Simulation summary

formula & space group & functional & result \\
\hline
CaLaCuAl & F-43m & r2SCAN & unscreened Drude plasma energy 4.10 eV; first (lowest) plasmon energy 11.51 eV; opaque-surface solar absorptance α_sol 43 %; light transmittance τ_v of a 10 nm layer 22 %; interband ε_2 averaged over 800–2500 nm 25 \\
Ba3SrBr8 & No. 139 & r2SCAN+rVV10 & splitting of the top two valence bands 0.00 eV \\
MnTe6O13 & R-3 & r2SCAN+U & CBM effective mass 3.90 m_e \\
Ba2NdIrO6 & No. 225 & r2SCAN & R(450 nm) 28 %; R(550 nm) 18 %; R(633 nm) 15 %; R(650 nm) 15 % \\
AgInSiSe4 & No. 82 & HSE06 & calculated band gap 2.26 eV \\
TlBe2WF8 & No. 148 & HSE06 & maximum absolute site-projected moment within W spheres 1.53 μB \\
TlRhF6 & No. 12 & r2SCAN+rVV10 & calculated direct band gap with SOC 1.15 eV \\
Na2Ce2USe6 & No. 12 & r2SCAN+rVV10 & electron effective mass at 3° from the a axis 6.5 m_e; electron effective mass along [010] 12 m_e; effective electron mass at 3° to the ab-plane normal 30 m_e \\
Y(OH)2Br & No. 11 & HSE06 & calculated band gap 5.17 eV \\
Co2Rh5Pt5 & No. 12 & r2SCAN & net magnetic moment μ 0.76 μ_B/atom \\
PdTiO4 & No. 65 & r2SCAN & Pd 4d PDOS per atom integrated over occupied states 7.8; normalized first moment of the occupied Pd 4d projected density of states about E_F -4.54 eV; Ti 3d PDOS per atom integrated over occupied states 1.9; normalized first moment of the occupied Ti 3d projected density of states about E_F -4.24 eV; O 2p PDOS per atom integrated over occupied states 4.8; normalized first moment of the occupied O 2p projected density of states about E_F -3.71 eV \\
CsSrCuBr4 & P21/m & r2SCAN+rVV10 & m*_DOS (electrons) 0.35 m_e; electron effective density of states (Nc) at room temperature 5.1e+18 cm⁻³; energy distance from the lowest conduction band to the next 1.17 eV; m_h* 3.4 m_e; valence band DOS mass 5.1 m_e; effective density of states for holes at room temperature 2.9e+20 cm⁻³ \\
Y4ScAl5 & No. 123 & r2SCAN & L* 82; a* value 0.00; CIE 1976 b* coordinate 3; colour coordinate C* (CIELAB) 3 \\
LuBr2Cl & C2 & HSE06 & calculated band gap 5.24 eV \\
Y5Ga2Sn & No. 140 & r2SCAN & average Bader volume of Y 19.8 Å³; average Bader volume of Ga 33.3 Å³; average Bader volume of Sn 45.9 Å³ \\
C4H4N4O2 & No. 14 & r2SCAN+rVV10 & convex hull distance ΔE_hull 386 meV per atom; cohesive energy E_c 4.76 eV atom⁻¹; theoretical density 1.69 g cm⁻³ \\